Computed values

Within transition-state theory on rev-vdW-DF2//r2SCAN+rVV10, the reaction [C4H10N]* + MoCl5 → Cl* + [C4H10N]MoCl4* at a full inhibitor layer of butylamine (bound by BuNH2 → C4H10N* + ½ H2; 6.1 per nm²), less one molecule per cell, on bare W(110) slab (1.48 nm² supercell, gas pressure 10 Pa) (remark: not checked against measurements; from a constrained structure, not a true saddle; the adsorbed precursor is ionized, so this holds only at about one per cell; the rate leaves out the wait in a deeper state, so may be far too fast; the top may be a constrained point on the way into the layer; with estimated vibrations) is found to have an Arrhenius activation energy for reaction from the adsorbed state (400 °C) of 0.96 eV and a log10 of the rate constant from the adsorbed state in s⁻¹ at 400 °C of 5.0. an extra Cu atom in amorphous SiOₓ with x = 1.75 (midgap Fermi level) was studied in r2SCAN (remark: not checked against measurements; the glass is a bond-switching model), where its lowest-energy charge state equals 1 e. Within r2SCAN+rVV10, B-doped layered hexagonal Al₀.₆₇Sc₀.₃₃N (16.7% of cation sites, layers held flat) (in-plane lattice fixed to that of wurtzite (0001) at +2% biaxial strain, one Al₂₄Sc₁₆B₈N₄₈ special quasirandom structure) (remark: not checked against measurements) is found to have an energy difference from the wurtzite film, E − E_film(wurtzite) of 208.6 meV per formula unit. Within r2SCAN+rVV10, polar orthorhombic (Pca21) ZrO2 with Ce on 6.25% of the cation sites ((111) film at 0% biaxial strain, one quasi-random Zr30Ce2O64 cell, uniform polarization reversal with oxygen crossing the cation planes, through Pbcm) (remark: not checked against measurements) is found to have a ferroelectric switching barrier of 132.7 meV per formula unit, a reaction energy of polarization switching, E_final − E_initial, without dopant rearrangement of -0.1 meV per formula unit, a spontaneous polarization Ps (half the switched charge along c) of 68.2 μC/cm2 and a Ps (⊥ film plane) of 39.7 μC/cm2. Within r2SCAN+rVV10 with HSE06 band edges, the C interstitial (Cᵢ) in cristobalite-like germanium diselenide [I-42d] (remark: a lower state may be missing) is found to have an acceptor ionization energy (-1/0) of 1.85 eV and a (-1/0) level's depth below the conduction band minimum of 0.52 eV. Within unimolecular rate theory on r2SCAN-D4//PBE0-D3(BJ), gaseous Ir(acac)(CO)2 (10 Pa in 100 Pa of N2, acac: acetylacetonate) (remark: the same calculation in ωB97M-V missed its lab check on main-group rates) is found to have a log10(k_max / s⁻¹) for total one-step unimolecular decomposition at 100 °C, with k_max an upper bound of -25.0, a log10(k_max / s⁻¹) for total one-step unimolecular decomposition at 200 °C, with k_max an upper bound of -15.8, a log10(k_max / s⁻¹) for total one-step unimolecular decomposition at 300 °C, with k_max an upper bound of -9.9, a log10(k_max / s⁻¹) for total one-step unimolecular decomposition at 400 °C, with k_max an upper bound of -5.7 and a T(k_tot,upper = 0.01 s⁻¹) for one-step unimolecular decomposition of 520 °C. the gas-phase reaction Al(CH3)3 + Si(OH)2(OSiH3)2 → Al(OSi(OH)(OSiH3)2)(CH3)2 + CH4 (second reactant: a molecular model of a geminal silanol; surface modeled: silica) was studied in r2SCAN-D4//ωB97X-D3(BJ) (remark: not checked against measurements), where its 298 K activation enthalpy for the singlet channel measured from the separated-reactant asymptote equals -43.9 kJ mol⁻¹. Li interstitial in a-Na₂Si₂O₅ (defect charge +1, ensemble average over cells) was studied in r2SCAN (remark: a learned potential made the glass), where its atoms-in-molecules charge of Li at the migration TS equals 0.92 e, its total magnetic moment at the transition state of migration equals 0 μ_B, its minimum Li–neighbour separation at the saddle point of the migration path equals 1.87 Å and its transition-state strain energy of the glass matrix for migration equals 1.57 eV. An O atom (bonded to 2 O) of intact adsorbed O3 on Si₀.₅Ge₀.₅(100)-(2×1):H with one H per dimer atom (θ = 0.82 nm⁻²) was studied in HSE06 ΔSCF on r2SCAN+rVV10 geometries (remark: one random arrangement of the alloy; at best metastable, as a reacted form is lower; a bond of the surface opens; less sure, as electrons probably drifted into a level that the hole pulls down), where its O 1s XPS binding energy referred to the vacuum level of the surface before adsorption and calibrated to a single measured peak equals 538.61 eV. Within LAK on r2SCAN geometries, an O atom (bonded to 2 In and 1 Ga at 1.85 to 2.26 Å) in amorphous indium-gallium oxide (3:1 In:Ga) (pristine, quenched model 3) (remark: such values missed their lab check; a learned potential made the glass) is found to have a C_Q(¹⁷O) of -2.89 MHz. Within transition-state theory on rev-vdW-DF2//r2SCAN+rVV10, the reaction O-H* + Ru(tmm)(CO)3 → O-Ru(CO)3(tmm·H)* (Ru(tmm)(CO)3 = tricarbonyl(trimethylenemethane)ruthenium) at a full inhibitor layer of aniline (bound by aniline + OH* → C6H6N* + H2O; 2.7 per nm²) on a-TiO₂ with an OH site density of 4.1 sites/nm² (1.46 nm² supercell, gas pressure 10 Pa) (remark: not checked against measurements; an unconfirmed saddle; one patch of a glass that a learned potential made; other bonds change too; with estimated vibrations) is found to have a lg(r_net / s⁻¹) per site, competing pathways excluded, T = 150 °C of -11.1, a lg(r_net / s⁻¹) per site, competing pathways excluded, T = 250 °C of -9.2 and a lg(r_net / s⁻¹) per site, competing pathways excluded, T = 350 °C of -7.9. The reaction Ga(CH3CN)* + CH3CN(g) → Ga(CH3CN)2* at a top Ga atom (originally bonded to 3 F and 2 O) on F-terminated β-Ga₂O₃(010) (11.6 F/nm²) (1.37 nm^2 surface supercell) was studied in r2SCAN+rVV10 (remark: not checked against measurements; a state may be metastable; the surface is metastable, as it has a lower form), where its reaction energy for uptake of the ligand equals -0.39 eV.